Simulation summary

[LAK ΔSCF on r2SCAN geometries] melt-quenched amorphous InGaZnO4 (quench rate 270 K/ps), nearest metal to an H on metal at an O vacancy holding one H (charge -1; with two electrons trapped on metals) (remark: not checked against measurements; a learned potential made the glass; without the cell's charged background, about 0.2 eV higher per unit of positive charge; most sites may ionize in a larger cell; most sites include a lasting rearrangement of the glass; most sites are probably less stable than at charge +1): core-level Zn 2p binding-energy shift (relative to its element's mean in the defect-free film, mean over 7 sites where that is Zn) = 0.24 eV, core-level Zn 2p binding-energy shift (relative to its element's mean in the defect-free film, lowest of 7 sites where that is Zn) = 0.00 eV, core-level Zn 2p binding-energy shift (relative to its element's mean in the defect-free film, highest of 7 sites where that is Zn) = 0.67 eV
[GGA-PBEsol] dried amorphous SiO2 with strained, exposed Si sites and 1.4 free OH/nm², band of the O-H stretch of OH bonded to Si (one mode per cell) at the reacting site before the step O-H* + SiMe3(NMe2) → O-SiMe3* + HNMe2, lateral cell size 1.5 nm² (remark: not checked against measurements; one small patch, and a learned potential made the glass): infrared intensity (per cell, field normal to the surface) = 6.5 km/mol